Crystal  Space group  Case  Method  Result
Si3Ge2Sn  Imm2  +2.4% biaxial strain in the (001) plane  r2SCAN  distance from Sn to its farthest first-shell neighbor 2.610 Å; strain component in the direction normal to (001) -1.811 %
SnGa4Se7  Pc  -1% uniaxial strain along [001]  r2SCAN  distance from Sn to its farthest first-shell neighbor 3.090 Å; mean strain normal to the load axis 0.216 %
ordered Sn0.25Si0.75O2  C2  -3.6% biaxial strain in the (001) plane  PBEsol  distance from Sn to its farthest first-shell neighbor 1.955 Å; strain component in the direction normal to (001) 0.196 %
ordered Sn1.5Ge1.5N4  Pm  -2.25% biaxial strain in the (001) plane  PBEsol  distance from Sn to its farthest first-shell neighbor 2.114 Å; strain component in the direction normal to (001) 1.666 %
SnGeSeTe  Pmn21  -  rev-vdW-DF2  distance from Sn to its farthest first-shell neighbor 3.473 Å
Ag3Cu9Sn4  Pm  +4.5% uniaxial strain along [001]  PBE  distance from Sn to its farthest first-shell neighbor 3.199 Å; mean strain normal to the load axis -1.490 %
GeSi3C3Sn  C2  +4.5% biaxial strain in the (001) plane  PBEsol  distance from Sn to its farthest first-shell neighbor 2.535 Å; strain component in the direction normal to (001) -2.744 %
Cu3Sn  Pmmn  at 6 GPa  PBE  distance from Sn to its farthest first-shell neighbor 2.752 Å; volume change -4.847 %
ordered Sn0.625Si0.375  P1  -1.6% biaxial strain in the (001) plane  PBEsol  distance from Sn to its farthest first-shell neighbor 3.076 Å; strain component in the direction normal to (001) 1.364 %
Sn3S2Se4  C2/m  +1% biaxial strain in the (100) plane  PBE+D3(BJ)  distance from Sn to its farthest first-shell neighbor 2.731 Å; strain component in the direction normal to (100) -1.008 %
SnSi2C3  Cm  +0.75% biaxial strain in the (001) plane  PBE  distance from Sn to its farthest first-shell neighbor 2.172 Å; strain component in the direction normal to (001) -0.223 %
Sn4Se3S5  Cm  +0.75% biaxial strain in the (001) plane  PBE+D3(BJ)  distance from Sn to its farthest first-shell neighbor 2.715 Å; strain component in the direction normal to (001) -0.784 %
SnHgSe2  Cm  +1% biaxial strain in the (001) plane  PBE+D3(BJ)  distance from Sn to its farthest first-shell neighbor 2.756 Å; strain component in the direction normal to (001) -2.304 %
Sn4Ge3  C2/m  +1.2% biaxial strain in the (010) plane  PBE  distance from Sn to its farthest first-shell neighbor 3.739 Å; strain component in the direction normal to (010) -1.789 %
CdSnSi2O7  C2  +1.5% biaxial strain in the (001) plane  PBE  distance from Sn to its farthest first-shell neighbor 2.124 Å; strain component in the direction normal to (001) -1.565 %
CoAuSn8  C222  -3% uniaxial strain along [100]  PBEsol  distance from Sn to its farthest first-shell neighbor 3.227 Å; mean strain normal to the load axis 0.908 %
orthorhombic Ag3Sn  -  -  PBEsol  distance from Sn to its farthest first-shell neighbor 2.982 Å
SnBi  Cmce  -1.5% uniaxial strain along [010]  PBE  distance from Sn to its farthest first-shell neighbor 3.720 Å; mean strain normal to the load axis 0.548 %
ordered SnS1.5Se0.5  Ima2  +1% biaxial strain in the (001) plane  PBEsol  distance from Sn to its farthest first-shell neighbor 2.703 Å; strain component in the direction normal to (001) -0.456 %
PbTiCSn  Pmm2  at 1 GPa  PBE+D3(BJ)  distance from Sn to its farthest first-shell neighbor 2.145 Å; volume change -1.423 %
ordered Sn0.125Si0.875  Cm  +4.5% uniaxial strain along [100]  r2SCAN  distance from Sn to its farthest first-shell neighbor 2.595 Å; mean strain normal to the load axis -0.947 %
Mn5FeSn2  Amm2  at 5 GPa  PBEsol  distance from Sn to its farthest first-shell neighbor 2.688 Å; volume change -2.639 %
FeSn2  Fmmm  -2% uniaxial strain along [001]  PBE  distance from Sn to its farthest first-shell neighbor 3.497 Å; mean strain normal to the load axis 0.415 %
ordered Si0.5Sn0.5  Cm  -0.75% uniaxial strain along [010]  r2SCAN  distance from Sn to its farthest first-shell neighbor 2.821 Å; mean strain normal to the load axis 0.151 %
Rh2Sn  Pnma  +1% uniaxial strain along [010]  r2SCAN  distance from Sn to its farthest first-shell neighbor 2.943 Å; mean strain normal to the load axis -0.391 %
Sn3PtS6Se2  Cm  at 1 GPa  r²SCAN+D3(BJ)  distance from Sn to its farthest first-shell neighbor 2.676 Å; volume change -3.118 %
ordered SnS0.125Te0.875  Pmmm  -  PBEsol  distance from Sn to its farthest first-shell neighbor 3.285 Å
ordered Sn0.5Ge0.5O2  Pmn21  +2% uniaxial strain along [100]  PBEsol  distance from Sn to its farthest first-shell neighbor 2.071 Å; mean strain normal to the load axis -0.682 %
Sn2Si2CGe3  Amm2  +1.5% uniaxial strain along [010]  PBEsol  distance from Sn to its farthest first-shell neighbor 2.536 Å; mean strain normal to the load axis -0.601 %
SnSi3CGe3  Pmm2  -2.4% biaxial strain in the (001) plane  r2SCAN  distance from Sn to its farthest first-shell neighbor 2.561 Å; strain component in the direction normal to (001) 1.710 %
Si7Ge4Sn3  Cm  +1.2% biaxial strain in the (010) plane  PBE  distance from Sn to its farthest first-shell neighbor 2.834 Å; strain component in the direction normal to (010) -0.523 %
SnS  Pnma  -2.4% biaxial strain in the (010) plane  PBEsol  distance from Sn to its farthest first-shell neighbor 2.687 Å; strain component in the direction normal to (010) 1.622 %